First-principles data

## corundum (alumina), copper-magnesium pair (Cu_i–Mg_Al), charge +1, spin 1/2, about C1 symmetry, nucleus: Cu with 6 O at 1.94 to 2.09 Å, 1 Mg at 2.20 Å and 1 Al at 2.26 Å, part of the defect and with the most spin
DD-PBE0 on HSE06 geometries results
remark: not checked against measurements
nuclear quadrupole coupling constant e²qQ/h of ⁶³Cu: 132 MHz

## monoclinic HfO2 (P21/c), Ca on Hf's site next to interstitial Cu, charge 0, spin 1/2, about C1 symmetry, nucleus: Cu with 4 O at 1.90 to 1.94 Å, 1 Ca at 2.52 Å and 1 Hf at 2.58 Å, part of the defect and with the most spin
r2SCAN on HSE06 geometries results
remark: not checked against measurements
nuclear quadrupole coupling constant e²qQ/h of ⁶³Cu: 9.56 MHz